hafnium diboride in P6/mmm, no. 191, H bound to the B vacancy, H next to 1 B, including the vacancy's formation, H taken from H2 gas, removed B referred to the pure element
functional: DFT (r2SCAN)
remark: not checked against measurements
solution energy without ZPE correction: 2.68 eV
dissolution energy including zero-point vibrational energy: 2.73 eV

HZO in Pc, no. 7, H-vacancy pair (Hᵢ–V_O), on the O site with 2 Hf + 1 Zr neighbours at a mean 2.11 Å, net spin 0 μB at charge +3 and 1 μB at charge +2
functional: DD-r²SCAN + one-dimensional multiphonon theory with HSE06 coupling
remark: one charge is never the lowest (negative U); the pair isn't bound at some charges; from an extrapolated curve; such values missed their lab check badly, and real capture can be far faster
direct multiphonon electron capture cross-section at 300 K, charge state +3: 7.3e-16 cm²